Computed values

lone tin atom on a free-standing one-layer 1H-NbS2 membrane with one vacant S column (two S atoms missing), where it lands / rev-vdW-DF2 / shortest Sn–S interatomic distance 2.75 Å